## α-GeSe (space group Pnma, orthorhombic), freestanding sheet, N = 4 layers
rev-vdW-DF2 results
remark: doubtful
energy of cleavage: 0.5 J/m2

## In₅Al₂GaTe₈ (space group C2, monoclinic)
DFT (PBEsol) results
remark: doubtful: the cell and its end members may not have kept one structure
enthalpy of mixing ΔH_mix from the C2 end members In₅Ga₃Te₈ and In₅Al₃Te₈: -30.09 meV atom⁻¹

## SnSiO₄ (space group C222₁, orthorhombic), V_Si[0] center, cell size N_atoms = 24
DFT (PBE) results
net spin magnetisation per cell: 4 Bohr magnetons
maximum local spin moment: 0.920 Bohr magnetons

## AsSbSTe₂, V_Sb[0] center in a sheet, +1.6% in-plane biaxial strain, 35-atom supercell
DFT-LDA results
vertical distance between the top and bottom atoms: 6.842 Å
mean outward relaxation of the nearest neighbours around the defect: 0.461 Å
maximum host-atom displacement Δr_max: 0.526 Å